Computed values

compound, functional, remark, result
Cu(111)/HfSiO4(100) stack, r²SCAN+rVV10, this method failed a lab check: a work of adhesion's change between two substrates, work of separation 0.89 J/m²; work of adhesion (at most twice the metal's surface energy) 0.89 J/m²; contact angle 121 degrees
film of ZrOs on 6H-SiC(000-1), r²SCAN with HSE06 band edges, this method failed its lab check, electron barrier 1.32 eV; hole barrier 1.58 eV
crystalline Ti3TaC4 on amorphous HfO2 with 7 O/nm² between them, r²SCAN with HSE06 band edges, a learned potential made the glass; doubtful, hole barrier 4.141 eV
a-HfO2 with a Co3Ru metal gate, r²SCAN, a learned potential made the glass; this method failed a lab check: effective work function on HfO₂, effective work function 4.300 eV
I-42d ZnCN2(110) on P-4m2 InGaAs2(100) [zincblende (110)], r²SCAN+rVV10, -, work of separation 0.71 J/m²; shortest distance across 2.35 Å; interface dipole 0.60 eV
Sc2Se3(001) on an InOF(100) substrate, r²SCAN+rVV10, -, work of separation 1.19 J/m²; shortest distance across 1.96 Å; interface dipole -0.66 eV
W2B on GaP(001), r²SCAN with HSE06 band edges, this method failed its lab check, electron barrier 0.77 eV; hole barrier 1.46 eV
P63/mmc Sr(0001) on Fm-3m Th(111), r²SCAN+rVV10, -, work of separation 1.21 J/m²; shortest distance across 3.56 Å; contact potential -0.76 eV
monolayer MoSSe (S side down) supported on Pt(100), r²SCAN+rVV10, -, unrelaxed work of separation 1.697 J/m²; spacing 2.219 Å; work function of the contact 5.824 eV; change of vacuum level on adding the sheet -1.401 eV
"KTaO3–LaAlxLu1−xO3 (x = 0.75) heterointerface, strained to LaAl0.75Lu0.25O3 (001)", a dielectric-dependent hybrid with spin–orbit coupling, this method failed a lab check: barrier for electrons, electron barrier from the first layer into the second 2.589 eV
Ga(010)/BaO-ended BaZrO3(001) stack, r²SCAN+rVV10, this method failed a lab check: a work of adhesion's change between two substrates, work of separation 1.19 J/m²; work of adhesion (at most twice the metal's surface energy) 1.19 J/m²; contact angle 96 degrees
film of ErS on 3C-SiC(100), r²SCAN, -, interface energy 2.01 J/m²
Mo5Si3(100) on a MgCu2(100) substrate, r²SCAN+rVV10, -, work of separation 3.26 J/m²; shortest distance across 2.18 Å; contact potential -0.10 eV
a-Zr0.9Al0.1O1.95 deposited on monolayer WSe2, dielectric-dependent PBE0, a learned potential made the glass; this method failed its lab check, theoretical insulator gap 5.645 eV
ZrS(001) on a CsS(011) substrate, r²SCAN+rVV10, -, shortest distance across 3.53 Å; interface dipole 0.88 eV
Im-3m Mo(110) on Pm-3m CsBr(110), r²SCAN+rVV10, this method failed a lab check: work of separation, work of separation 0.60 J/m²